Calculated properties

At the optB88-vdW on rev-vdW-DF2 geometries level, an ordered monolayer of the carboxylic acid C13H10O2 (R-COOH → RCOO* + H*, R = biphenyl-4-yl, H* on a surface anion) on adsorbate-free Cu2O(111) (remark: this kind of calculation missed its lab check; a non-stoichiometric surface may be more stable; at one density or more, not every molecule is bonded to the surface; at one density or more, protons moved, so the layer isn't quite the equation's product; at one density or more, includes a rearrangement of the surface) shows a packing density with the lower energy per molecule (3.23 vs. 4.84) of 3.23 molecules/nm². According to r2SCAN+rVV10 on rev-vdW-DF2 geometries, an ordered monolayer of the thiol C2H6S (R-SH → RS* + ½ H2, R = ethyl) on bare (111)-oriented copper surface (remark: this kind of calculation missed its lab check; without the metal adatoms that real thiolates bind) has a molecular areal density of lowest energy per molecule (candidates 3.64, 4.55 and 5.21) of 3.64 molecules/nm².